Computed values

1. Ruddlesden-Popper Ba₂O₄Zr(100) surface, 6.3 Å thick layer: HSE06 mean distance to the nearest neighbour 2.228 Å, distance between the film's outermost nuclei 4.266 Å, shortest distance between two atoms 2.002 Å